{"formula": "Gd3NbO7", "sg": "Pnma", "xc": "r²SCAN", "Gd 5d electron count per atom (filled states)": 1.1, "centre of gravity of the occupied Gd 5d states with respect to the top of the valence band [eV]": -2.46, "Gd 4f electron count per atom (filled states)": 7.1, "centre of gravity of the occupied Gd 4f states with respect to the top of the valence band [eV]": -2.34, "Nb 4d electron count per atom (filled states)": 2.5, "centre of gravity of the occupied Nb 4d states with respect to the top of the valence band [eV]": -4.03}
{"formula": "Ba4SbAsI2", "sg": "P2/m", "xc": "r²SCAN+rVV10", "electron density-of-states effective mass [m₀]": 0.88, "conduction band effective density of states N_c at room temperature [cm⁻³]": 2.1e+19, "energy of the next conduction band above the lowest one [eV]": 0.00, "hole effective mass [m₀]": 1.5, "valence-band density-of-states effective mass [m₀]": 2.6, "effective density of states in the valence band at room temperature [cm⁻³]": 1e+20}
{"formula": "Cs3Li2NpBr9", "sg": "P-3m1", "xc": "r²SCAN+rVV10", "electron effective mass [m₀]": 9.10}
{"formula": "Tb8CoGa3", "sg": "P63mc", "xc": "r²SCAN", "Ga 4p electron count per atom (filled states)": 2.5, "centre of gravity of the occupied Ga 4p states with respect to the top of the valence band [eV]": -1.77}
{"formula": "CaZnInBr5", "sg": "C2/c", "xc": "r²SCAN+rVV10", "mean atomic volume [Å³ per atom]": 33}
{"formula": "BaYAlSe4", "sg": "P21/m", "xc": "r²SCAN+rVV10 shifted to the HSE06 gap", "calculated absorption onset relative to the band gap [eV]": 1.03, "direct absorption edge (α = 10 μm⁻¹) [eV]": 3.73, "linear absorption coefficient (direct transitions, 589 nm) [per μm]": 0.00, "ideal solar cell efficiency η (thickness L = 0.5 μm, direct absorption) [%]": 2.8}
{"formula": "KNa2PbF8", "sg": "P2/m", "xc": "r²SCAN", "shortest F–F bond length [Å]": 1.97, "nearest-neighbour Pb–F distance [Å]": 2.08, "nearest-neighbour Na–F distance [Å]": 2.24, "nearest-neighbour K–F distance [Å]": 2.67}
{"formula": "Zr2PtGa2", "sg": "P4/mbm", "xc": "r²SCAN", "bare Drude plasma energy [eV]": 2.33, "minimum principal-axis bare plasma energy ħω_p,min [eV]": 2.03, "lowest plasmon excitation energy [eV]": 15.06, "solar energy absorption of an opaque layer [%]": 49, "T_vis of a 10 nm film [%]": 20, "hyperbolic window width [eV]": 0.00}
{"formula": "Na2In2IrO6", "sg": "C2/m", "case": "193Ir Mössbauer resonance", "xc": "r²SCAN", "Ir isomer shift relative to Ir metal [mm/s]": -0.94}
{"formula": "TlCoRhSe3", "sg": "P21/m", "xc": "r²SCAN", "nearest-neighbour Co–Se distance [Å]": 2.36, "nearest-neighbour Rh–Se distance [Å]": 2.47, "nearest-neighbour Tl–Se distance [Å]": 3.26}
{"formula": "La4Pt3Cu", "sg": "Pm", "xc": "r²SCAN", "Cu 3d electron count per atom (filled states)": 9.7, "centroid of the occupied Cu 3d PDOS (E_F = 0) [eV]": -3.09}
{"formula": "Sc2ZrGa2", "sg": "P4/mbm", "xc": "r²SCAN", "Fermi-level DOS projected onto Sc 3d orbitals (per eV per Sc atom)": 1.00, "Fermi-level DOS projected onto Zr 4d orbitals (per eV per Zr atom)": 1.21, "Fermi-level DOS projected onto Ga 4s orbitals (per eV per Ga atom)": 0.012, "Fermi-level DOS projected onto Ga 4p orbitals (per eV per Ga atom)": 0.28}
{"formula": "Hg3CrO4S2", "sg": "P21/c", "xc": "r²SCAN", "main component V_zz of the EFG tensor at Cr [×10²¹ V/m²]": -1.32, "asymmetry parameter of the electric field gradient at Cr": 0.36, "Cr NQCC (absolute value) [MHz]": 4.78, "highest nuclear quadrupole resonance frequency of chromium [MHz]": 2.44}
{"formula": "RbKAs2P", "sg": "Fmmm", "xc": "r²SCAN+rVV10", "average net Bader charge per Rb atom [e]": 0.76, "average net Bader charge per K atom [e]": 0.80, "average net Bader charge per As atom [e]": -0.46, "average net Bader charge per P atom [e]": -0.63}
{"formula": "CaLa2InN", "sg": "P4/mmm", "xc": "r²SCAN+rVV10", "volume-specific absorption cross-section σ_abs/V of a small sphere in H₂O (400–700 nm) [μm²/μm³]": 19, "volume-specific absorption cross-section σ_abs/V of a small sphere in H₂O (700–1350 nm) [μm²/μm³]": 5.7}
{"formula": "AgZn", "sg": "Cmcm", "xc": "r²SCAN", "λ at the reflectance dip [nm]": 490, "minimum reflectance of the dip [%]": 60}
{"formula": "TiMnAs2", "sg": "P-3m1", "xc": "r²SCAN", "main component V_zz of the EFG tensor at Ti [×10²¹ V/m²]": -2.97, "asymmetry parameter of the electric field gradient at Ti": 0.00, "Ti NQCC (absolute value) [MHz]": 17.7, "highest nuclear quadrupole resonance frequency of titanium [MHz]": 3.80, "main component V_zz of the EFG tensor at Mn [×10²¹ V/m²]": -3.18, "asymmetry parameter of the electric field gradient at Mn": 0.00}
{"formula": "silver bismuth selenide", "sg": "R-3m", "xc": "r²SCAN+rVV10", "electron density-of-states effective mass [m₀]": 1.2, "conduction band effective density of states N_c at room temperature [cm⁻³]": 3.3e+19, "energy of the next conduction band above the lowest one [eV]": 1.11, "hole effective mass [m₀]": 1.1, "valence-band density-of-states effective mass [m₀]": 7.9, "effective density of states in the valence band at room temperature [cm⁻³]": 5.6e+20}
{"formula": "Rb3ZnCl5", "sg": "I4/mcm", "xc": "r²SCAN", "r2SCAN gap without SOC [eV]": 5.03}
{"formula": "MgV2Ga4", "sg": "I4/mmm", "xc": "r²SCAN", "ρλ along the worst axis [×10⁻¹⁶ Ω m²]": 45.4}
{"formula": "FeNi4Pt4", "sg": "I4/mmm", "xc": "r²SCAN", "N(E_F) with SOC [per eV per atom]": 0.59, "cohesive energy E_c including the spin-orbit interaction [eV per atom]": 5.02}
{"formula": "panichiite (ammonium hexachlorostannate)", "xc": "r²SCAN+rVV10", "shear modulus G [GPa]": 11.4, "elastic modulus (E) [GPa]": 29.1, "Poisson ratio": 0.28, "density [g cm⁻³]": 2.50, "modulus of hydrostatic compression [GPa]": 21.8, "universal elastic anisotropy index": 0.51, "experimental value": "shear modulus = 8.5 GPa (292 K, Hill average of single-crystal elastic constants), Young's modulus = 21.2 GPa (292 K, Hill average of single-crystal elastic constants), Poisson's ratio = 0.24 (292 K, Hill average of single-crystal elastic constants), density = 2.4 g/cm³ (cubic, single crystal, 292 K), bulk modulus = 13.6 GPa (single crystal, 292 K, from single-crystal elastic constants)"}
{"formula": "YSc4Zn5", "sg": "P4/mmm", "xc": "r²SCAN", "average net Bader charge per Y atom [e]": 1.45, "average net Bader charge per Sc atom [e]": 1.45, "average net Bader charge per Zn atom [e]": -1.45}
{"formula": "Ba4MnSb3O12", "sg": "Im-3m", "xc": "r²SCAN+U", "Ba 5p electron count per atom (filled states)": 5.9, "centroid of the occupied Ba 5p PDOS (E_F = 0) [eV]": -13.44, "Mn 3d electron count per atom (filled states)": 5.1, "centroid of the occupied Mn 3d PDOS (E_F = 0) [eV]": -4.22, "Sb 5s electron count per atom (filled states)": 0.9, "centroid of the occupied Sb 5s PDOS (E_F = 0) [eV]": -9.69}